Simulation summary

Crystal	Symmetry	Case	Theory	Remark	Result	lab value
rhombohedral LiRuC2O6	R-3	-	HSE	without LO-TO splitting	highest Γ-point phonon frequency 1421 cm-1	-
Cs2FeSe2	Ibam	-	PET-OMat-S (machine-learned potential)	-	lowest zone-center optical phonon frequency (negative if imaginary) 32.70 cm-1	-
trigonal ZrSe2O6	P-3m1	-	r2SCAN+D3(BJ)	-	unit-cell parameter a 5.560 Å; unit-cell parameter c 5.284 Å; density ρ 4.051 g/cm³; nearest-neighbor distance averaged over all atoms 1.733 Å	ZrSe2O6 (phase not stated): density 4.3 g/cm³
cubic ReNiSn	P-43m	P = 5 GPa	SevenNet-0 (machine-learned potential)	-	mean atomic volume 17 A^3/atom	-